Formula  Symmetry  Case  Theory  Remark  Result  experiment
Ga3Al2BP6  P3m1  in the unit cell of Ga3Al2BAs6  HSE06  without LO-TO splitting  highest-frequency Γ mode without LO–TO splitting 682 1/cm  -
Si3GeSn2  P3m1  -  LDA  -  formation energy per atom 0.1 eV per atom  -
Ta5Mo2  R-3m  -  PET-OMat-S (machine-learned potential)  without LO-TO splitting  highest-frequency Γ mode without LO–TO splitting 210 1/cm  -
LuCu2GaS4  I-4  -  PBEsol  without LO-TO splitting  highest-frequency Γ mode without LO–TO splitting 339 1/cm  -
ScInN2  Pmmm  -  LDA  doubtful  average electron effective mass 0.36 m_0  -
YMn2Ga2C  P4/mmm  -  MACE-MPA-0 (machine-learned potential)  -  bulk modulus B0 120 GPa  -
CaPbMo2O8  I-4  -  PBEsol  -  total (electronic + ionic) dielectric constant 17  -
CaZnO2  P-4m2  -  LDA  -  direction-averaged hole mass mh (harmonic mean) 3.285 m_0  -
Sc3Zn2Cd  P4/mmm  -  PBEsol  -  elastic stiffness coefficient c33 105.8 GPa; elastic stiffness coefficient c44 70.29 GPa; ħω_p (directional average) 3.601 eV; ωp (basal plane) 3.661 eV; c-axis Drude plasma frequency 3.478 eV; ρ0λ averaged over transport directions 12.84 10⁻¹⁶ Ω m²  -
ZrTi2B2  I4/mmm  -  rev-vdW-DF2  -  DOS near EF (about ±0.2 eV) 0.804 states/eV per atom  -
In2O3  Pmma  -  HSE06  -  calculated energy band gap 1.6 eV  In2O3 (cubic, Ia-3): band gap 2.8 eV
ScMgAl  Imma  -  r²SCAN  -  calculated energy band gap 0.0 eV  -